{"formula": "reaction NH₂* + O* → NH* + OH* on Si-terminated ZrSi₂(021) (axes c < a < b)", "xc": "rev-vdW-DF2", "remark": "this method missed its lab check", "activation barrier from the separately adsorbed reactants [eV]": 0.94}
{"formula": "loss of the acetylacetonate ligand from Rh(acac)(CO)₂* to give Rh(CO)₂* + acac* on Rh(111) bearing 11.4 preadsorbed Al per nm²", "case": "1.57 nm² cell, acac: acetylacetonate", "xc": "optB88-vdW//rev-vdW-DF2", "remark": "the same calculation in rev-vdW-DF2 missed its lab check on clean surfaces' barriers; the surface itself rearranges; a bond is so stretched that an adsorbate may be little more than its pieces; it may split as it lands; the layer has a lower arrangement that the search missed; the barrier may be far too high, as the path may not begin at the reactant's lowest pose; the layer rearranges into a higher form than its reference, and a lower one may exist; the search may have missed a lower arrangement of the layer", "activation barrier from the adsorbed reactant [eV]": 0.51}
{"formula": "Ni(CH₂CHCH₂)₂* → Ni(CH₂CHCH₂)* + CH₂CHCH₂* on N(CH₃)₂-precovered (2.6 nm⁻²) Ni/Si-terminated NiSi(111)", "case": "1.16 nm² cell", "xc": "rev-vdW-DF2", "remark": "this method missed its lab check on clean surfaces' barriers; the layer rearranges into a higher form than its reference, and a lower one may exist; any barrier to entering the layer is left out; no saddle was found on the path", "energy of the proposed path's top relative to the gas-phase reactant [eV]": -1.25}
{"formula": "6-layer stack of BN in Ab Bc Ab Ca Ab Bc stacking", "case": "sites lettered from the bottom, anions in capitals", "xc": "optB86b-vdW", "remark": "not checked against measurements", "valence band maximum relative to the vacuum above [eV]": -5.772, "conduction band minimum relative to the vacuum above [eV]": -1.600}
{"formula": "alpha-Al₂O₃", "sg": "R3̄c, #167", "case": "Ge–Zn complex (Ge_Al–Zn_Al), charge +1, spin 1/2, about C1 symmetry, nucleus: O with 3 Al at 1.87 to 1.94 Å and 1 Zn at 2.08 Å, 2.58 Å from the atom with the most spin", "xc": "r²SCAN on HSE06 geometries", "quadrupole coupling eQVzz/h of ¹⁷O [MHz]": -3.18, "net spin on the atom (in its Voronoi cell) [electrons]": 0.181}
{"formula": "a-InZnO (In:Zn = 5:1)", "case": "In atom (bonded to 5 O; 3.96 Å from the defect) at interstitial H (charge -1; as H on metal; nearest metals In at 1.7 Å, In at 2.5 Å, In at 3.1 Å, In at 3.3 Å and In at 3.4 Å)", "xc": "r²SCAN", "remark": "not checked against measurements; a learned potential made the glass; usually not the lowest form at this charge; includes a lasting rearrangement of the glass; without the cell's charged background, about 0.2 eV higher per unit of positive charge; with the core hole its sign may differ", "initial-state In 1s binding-energy shift (relative to its element's mean in the defect-free film) [eV]": -0.33, "initial-state In 1s binding-energy shift (relative to the same atom without the defect) [eV]": -0.08}
{"formula": "tetragonal Al1 Ti1", "sg": "P4/mmm, #123", "case": "Br interstitial migration, in the fastest direction, along [001]", "xc": "RPBE + harmonic transition-state theory on rescaled r²SCAN geometries and vibrations", "remark": "not checked against measurements; run without spin, though r2SCAN would give the crystal moments; most of the impurity would be trapped at vacancies, so a measured diffusivity would be lower", "log10 of the diffusivity in m²/s (100 °C)": -27.5, "log10 of the diffusivity in m²/s (400 °C)": -17.9, "log10 of the diffusivity in m²/s (800 °C)": -13.4, "activation energy of diffusion (Arrhenius slope at 400 °C) [eV]": 1.61, "log10 of the diffusion prefactor D0 in m²/s (400 °C)": -5.9}
{"formula": "uncoated GaN(101̄0) substrate", "case": "ordered monolayer of the carboxylic acid C12H22O2 (R-COOH → RCOO* + H*, R = undec-10-enyl, H* on a surface anion), 4.06 molecules per nm², 2 per cell", "xc": "r²SCAN+rVV10 on rev-vdW-DF2 geometries", "remark": "not checked against measurements", "reaction energy per molecule (from the uncoated surface and the gas, negative if favourable) [eV]": -4.11}
{"formula": "gaseous Pt(CO)2", "case": "name: dicarbonylplatinum", "xc": "binary-encounter-Bethe (BEB) theory on G0W0 levels//ωB97X-D3(BJ)", "remark": "not checked against measurements", "total electron-impact ionization cross section at 10 eV [Å²]": 0.411, "total electron-impact ionization cross section at 12 eV [Å²]": 1.47, "total electron-impact ionization cross section at 15 eV [Å²]": 2.96, "total electron-impact ionization cross section at 20 eV [Å²]": 5.42, "total electron-impact ionization cross section at 30 eV [Å²]": 9.24, "total electron-impact ionization cross section at 50 eV [Å²]": 12.4}
{"formula": "4H-SiC", "case": "Si–H complex (Si_C–Hᵢ), in its lowest form at each charge", "xc": "DD-r²SCAN", "remark": "not checked against measurements", "lowest principal value of the elastic dipole (positive if it expands the crystal) (charge +1, Fermi level at the valence band top) [eV]": 20.1, "middle principal value of the elastic dipole (positive if it expands the crystal) (charge +1, Fermi level at the valence band top) [eV]": 24.1, "highest principal value of the elastic dipole (positive if it expands the crystal) (charge +1, Fermi level at the valence band top) [eV]": 25.3}
{"formula": "Cu solute atom at the Σ9 (114) symmetric tilt grain boundary about the [11̄0] axis in body-centred cubic W", "case": "one solute atom per 0.85 nm²", "xc": "PBEsol", "remark": "only its sign in r2SCAN was checked against measurements", "Rice-Wang change in the work of separation per solute atom (negative if embrittling) (solute left where the cleavage finds it) [eV]": -0.92}
{"formula": "a-GaZnO (Ga:Zn = 1:5)", "case": "O atom (neighbours Zn at 1.91 Å (which has 4 O), Zn at 1.92 Å (4 O), Zn at 1.92 Å (4 O), Zn at 2.41 Å (4 O); 2.79 Å from the defect) at interstitial H (charge -1; as H on metal; nearest metals Zn at 1.6 Å, Zn at 1.6 Å, Zn at 2.8 Å, Zn at 2.9 Å and Zn at 3.2 Å)", "xc": "LAK on r²SCAN geometries", "remark": "such values missed their lab check; a learned potential made the glass; usually not the lowest form at this charge; includes a lasting rearrangement of the glass", "quadrupole coupling C_Q of ¹⁷O [MHz]": 2.09, "field-gradient asymmetry η": 0.47}
{"formula": "reaction H2* → 2 H* on Si-terminated MnP-type RhSi(011) (axes b < a < c) precovered with 8.8 Cl per nm²", "case": "1.58 nm² cell", "xc": "harmonic transition-state theory on r²SCAN+rVV10//rev-vdW-DF2", "remark": "the same calculation in rev-vdW-DF2 missed its lab check on clean surfaces' barriers", "log10 of the forward rate constant in s⁻¹ (200 °C)": 13.0, "log10 of the forward rate constant in s⁻¹ (300 °C)": 13.1, "log10 of the forward rate constant in s⁻¹ (400 °C)": 13.1, "log10 of the backward rate constant in s⁻¹ (300 °C, per site at unit coverages)": 6.5, "log10 of the reaction probability per collision from the gas (300 °C, if the layer doesn't block it)": -0.5}
{"formula": "cubic Co1 Si1", "sg": "P2₁3, #198", "case": "one extra Si atom, having taken the site of one Co, which it pushed off", "xc": "RPBE + dilute-defect thermodynamics", "remark": "not checked against measurements; may not be converged with the cell's size", "effective formation energy at low temperature (stoichiometric crystal) [eV]": 5.92}
{"formula": "rearranged form of fluorinated monoclinic HfO2(-111), with F, after adsorbing 4.6 HF per nm²", "case": "removal of one surface atom as HfF4(g), 1.31 nm² cell", "xc": "HSE06//r²SCAN+rVV10", "remark": "not checked against measurements; a rebuilt layer, which a real surface needn't reach; an upper bound", "removal energy (at the easiest site found, with any ligands taken from the surface) [eV]": 1.42}
{"formula": "amorphous In-Ga oxide (In:Ga = 1:5)", "case": "Ga atom (bonded to 4 O at 1.82 to 1.89 Å) (the 4th highest in coupling of 5 such), defect-free, quenched sample 6", "xc": "r²SCAN", "remark": "such values missed their lab check; a learned potential made the glass", "quadrupole coupling C_Q of ⁷¹Ga [MHz]": -15.3, "field-gradient asymmetry η": 0.19}
{"formula": "rutile GeO₂ (P42/mnm) with Nb at 4.17% of the Ge positions and a dopant density of 1.5 × 10²¹ /cm³", "case": "periodic array of neutral dopants, at the undoped r2SCAN lattice, no spin-orbit coupling", "xc": "HSE06 on r²SCAN geometries", "remark": "not checked against measurements", "mean energy of the second-lowest majority-spin Nb d level in the conduction band (above the valence band edge) [eV]": 5.62, "bottom of the second-lowest majority-spin Nb d level in the conduction band (above the valence band edge) [eV]": 5.59, "top of the second-lowest majority-spin Nb d level in the conduction band (above the valence band edge) [eV]": 5.65, "filling of the second-lowest majority-spin Nb d level in the conduction band [%]": 0.0, "share on Nb of the second-lowest majority-spin Nb d level in the conduction band [%]": 80}
{"formula": "NH2 adsorbed on Al/Cu-terminated θ-CuAl2(101)", "xc": "optB88-vdW//rev-vdW-DF2", "remark": "the same calculation in rev-vdW-DF2 missed its lab check", "formation energy (against NH3(g) and H2(g)) [eV]": -0.99}
{"formula": "a-InZnO (In:Zn = 1:5)", "case": "O atom (bonded to 2 In and 1 Zn; 3.46 Å from the defect) at interstitial H (charge -1; as a hydroxyl; nearest metals Zn at 2.5 Å, Zn at 2.5 Å, Zn at 2.5 Å, Zn at 2.6 Å and Zn at 3.1 Å)", "xc": "LAK on r²SCAN geometries", "remark": "such values missed their lab check; a learned potential made the glass; it may ionize in a larger cell; metals trap two of the electrons, and in HSE06 such forms are almost never as stable as charge +1", "quadrupole coupling C_Q of ¹⁷O [MHz]": 4.00}
{"formula": "potassium-substituted perovskite BaTiO₃ with 1 O vacancy, 2 K for Ba per 8 formula units", "case": "lowest arrangement found, stress-free, space group Cm, pseudocubic axes a ≤ b ≤ c, single domain at 0 K and fixed strain", "xc": "PBEsol", "remark": "the same calculation in r2SCAN+rVV10 missed its lab check; the field probably drives it into or near another form; the cell is polar, so this may be a frozen ferroelectric's response", "permittivity between fields of ±1 MV/cm (along b)": 139, "polarization induced by 1 MV/cm (along b, in the stiffer sense) [μC/cm²]": 4.07, "energy density stored at 1 MV/cm (along b, in the stiffer sense) [J/cm³]": 1.93, "polarization induced by 1 MV/cm (along b, in the softer sense) [μC/cm²]": 20.34, "energy density stored at 1 MV/cm (along b, in the softer sense) [J/cm³]": 14.84}
{"formula": "β-Ga2O3", "sg": "C2/m", "case": "Ag on Ga's site, charge 0, spin 1, on the Ga site with 6 O at a mean 2.00 Å, about Cs symmetry, nucleus: Ga with 6 O at 1.93 to 2.09 Å, 3.13 Å from the atom with the most spin, mean of 2 alike", "xc": "PBEsol on HSE06 geometries", "remark": "the isotropic part lacks core polarization", "isotropic ⁶⁹Ga hyperfine coupling a [MHz]": -14.9, "axial ⁶⁹Ga hyperfine coupling b (A∥ = a + 2b) [MHz]": 0.12}
{"formula": "gas-phase protolysis RuCp2 + CH3SH → Ru(CH3S)Cp + CpH", "xc": "ωB97X-D3(BJ)", "activation entropy at 298 K and 1 bar (from separated reactants, singlet path) [J/(mol K)]": -148.0, "zero-point contribution to the activation enthalpy (from separated reactants, singlet path) [kJ/mol]": -6.1}
{"formula": "amorphous Si3N4 with 4.3 NH2 and 4.3 NH per nm²", "case": "etch step (*N)SiF3 + HF(g) + HF(g) → *NH + HF(g) + SiF4(g) (HF breaking the last Si-N back bond, with a second HF as the proton's relay; once the site has reacted with 2 HF), at the Si that starts bonded to F at 1.57, F at 1.58, F at 1.59 and N at 1.68 Å, whose 1.68 Å bond breaks, 1.16 nm² cell", "xc": "HSE06-D3(BJ)//r²SCAN+rVV10", "remark": "r2SCAN+rVV10 missed its lab check on barriers; a barrierless path may exist; a higher saddle may lie on the way; its edge-sharing tetrahedra may be unusually reactive; one patch of a glass that a learned potential made; one site of one small amorphous model; the by-product is still bonded; the reference surface relaxed to a lower form; the saddle covers only a later part of the step; the saddle covers only part of the step; the surface is metastable, as it has a lower form", "reverse barrier (from the adsorbed products) [eV]": 0.60}
{"formula": "In-Ga-Zn oxide (amorphous, 1:1:2 metal atomic ratio)", "case": "O atom (bonded to 1 In and 3 Zn; 2.93 Å from the defect) at an O vacancy (charge +2; the missing O was bonded to 4 Zn; nearest metals Zn at 1.9 Å, Zn at 2.2 Å, Zn at 2.4 Å, Zn at 2.7 Å and Zn at 2.9 Å)", "xc": "HSE06 on r²SCAN geometries", "remark": "such values missed their lab check; a learned potential made the glass", "quadrupole coupling C_Q of ¹⁷O [MHz]": 1.79}